According to DFT-PBEsol, rhombohedral GeSe2Sn (R-3m) (remark: doubtful: it includes the strain energy of another functional's geometry) has a formation energy per atom of -0.32 eV atom⁻¹.
In experiments on InTe (I4/mcm), the formation enthalpy is -17.2 kcal/mol, or -0.373 eV/atom (298 K). At the DFT-PBEsol level, InTe (F-43m) shows a formation energy per atom of -0.02 eV atom⁻¹.
According to PBE+U, Eu2Pd5Ge4 (Cmce) has a formation energy per atom of -0.68 eV atom⁻¹.
According to DFT-PBE, hexagonal Bi3In2Sb (P-6m2) has a formation energy per atom of 0.11 eV atom⁻¹.